crystal; symmetry; system; functional; result; lab value
Mg12Cd4Se15; I-43m; -; r2SCAN meta-GGA; "ρ 3.94 g/cm^3; E_hull (compound itself excluded from the hull) 46 meV per atom; atomisation energy per atom 3.27 eV atom⁻¹"; -
HgTi; P4/nmm; nonmagnetic calculation; r2SCAN meta-GGA; "ρ 10.86 g/cm^3; atomisation energy per atom 2.61 eV atom⁻¹; electronic DOS g(E_F) 0.713 per eV per atom"; -
BePd8; Fm-3m; -; r2SCAN meta-GGA; "ρ 10.92 g/cm^3; atomisation energy per atom 4.10 eV atom⁻¹; electronic DOS g(E_F) 1.429 per eV per atom"; -
Ga2Fe3Te2; C2/m; -; r2SCAN meta-GGA; "ρ 6.69 g/cm^3; E_hull (compound itself excluded from the hull) 260 meV per atom; atomisation energy per atom 3.45 eV atom⁻¹; electronic DOS g(E_F) 0.33 per eV per atom"; -
Ac2GaN3; C2/c; -; r2SCAN+rVV10; "ρ 9.31 g/cm^3; E_hull (compound itself excluded from the hull) -84 meV per atom; atomisation energy per atom 5.41 eV atom⁻¹"; -
CdRb2O2; I4/mmm; -; r2SCAN meta-GGA; "ρ 4.31 g/cm^3; E_hull (compound itself excluded from the hull) 48 meV per atom; atomisation energy per atom 2.85 eV atom⁻¹"; -
Lu3Ta12NbO36; Pm; -; r2SCAN meta-GGA; "ρ 8.84 g/cm^3; E_hull (compound itself excluded from the hull) 33 meV per atom; atomisation energy per atom 7.36 eV atom⁻¹"; -
ThAlNa2HO4; I4/mcm; -; DFT (PBEsol); ρ 5.88 g/cm^3; -
TaCsAs2; C2/c; -; r2SCAN+rVV10; "ρ 5.37 g/cm^3; E_hull (compound itself excluded from the hull) 256 meV per atom; atomisation energy per atom 4.19 eV atom⁻¹"; -
Ga3Zr4Si4; Cmcm; -; r2SCAN meta-GGA; "ρ 5.95 g/cm^3; E_hull (compound itself excluded from the hull) 46 meV per atom; atomisation energy per atom 5.22 eV atom⁻¹; electronic DOS g(E_F) 0.32 per eV per atom"; -
TiAlLaSrO6; F-43m; -; r2SCAN meta-GGA; "ρ 5.82 g/cm^3; E_hull (compound itself excluded from the hull) 12 meV per atom; atomisation energy per atom 6.62 eV atom⁻¹"; -
FeMn2LiO6; C2/m; -; r2SCAN+U; ρ 4.17 g/cm^3; -
TiTaC; P-1; -; DFT (PBEsol); "ρ 10.09 g/cm^3; E_hull (compound itself excluded from the hull) 32 meV per atom; electronic DOS g(E_F) 0.57 per eV per atom"; -
Al8ZnPt5Ni5Ti; I-4m2; -; DFT (PBEsol); "ρ 10.05 g/cm^3; E_hull (compound itself excluded from the hull) 45 meV per atom; electronic DOS g(E_F) 0.49 per eV per atom"; -
Al9Co2Sr; P6/mmm; -; r2SCAN meta-GGA; "ρ 3.58 g/cm^3; E_hull (compound itself excluded from the hull) -53 meV per atom; atomisation energy per atom 4.03 eV atom⁻¹; electronic DOS g(E_F) 0.13 per eV per atom"; density 3.49 g/cm³ (single crystal, measured density)
MnCaC; P4/mmm; -; r2SCAN meta-GGA; "ρ 3.37 g/cm^3; E_hull (compound itself excluded from the hull) 237 meV per atom; atomisation energy per atom 4.23 eV atom⁻¹; electronic DOS g(E_F) 0.37 per eV per atom"; -
MoWLa2N6; Pc; -; r2SCAN meta-GGA; "ρ 8.12 g/cm^3; E_hull (compound itself excluded from the hull) 4 meV per atom"; -
KFe4Si3O12; P-1; -; r2SCAN+U; ρ 3.55 g/cm^3; -
Ir2HgS4; Fd-3m; -; r2SCAN+rVV10; "ρ 8.92 g/cm^3; E_hull (compound itself excluded from the hull) 10 meV per atom; atomisation energy per atom 4.50 eV atom⁻¹"; -
NiCaSb; Pnma; -; r2SCAN meta-GGA; "ρ 5.93 g/cm^3; E_hull (compound itself excluded from the hull) 15 meV per atom; atomisation energy per atom 3.83 eV atom⁻¹; electronic DOS g(E_F) 0.54 per eV per atom"; -
ThOs2Si; Cmcm; -; r2SCAN+rVV10; "ρ 14.05 g/cm^3; E_hull (compound itself excluded from the hull) 17 meV per atom; atomisation energy per atom 7.59 eV atom⁻¹; electronic DOS g(E_F) 0.39 per eV per atom"; -
Sr4NaSiS4; Ccce; -; r2SCAN meta-GGA; "ρ 3.28 g/cm^3; E_hull (compound itself excluded from the hull) 25 meV per atom; atomisation energy per atom 4.43 eV atom⁻¹"; -
Sn10Sr7As12; P-1; -; r2SCAN+rVV10; "ρ 5.52 g/cm^3; E_hull (compound itself excluded from the hull) 19 meV per atom; atomisation energy per atom 3.67 eV atom⁻¹"; -
Pb3BiRhIr3O14; R-3m; -; r2SCAN meta-GGA; "ρ 10.62 g/cm^3; E_hull (compound itself excluded from the hull) -2 meV per atom; atomisation energy per atom 4.62 eV atom⁻¹; electronic DOS g(E_F) 0.31 per eV per atom"; -